Q: What does DFT (r2SCAN) give for Zr2TiO6 (P321)?
A: The bulk modulus is 194 GPa.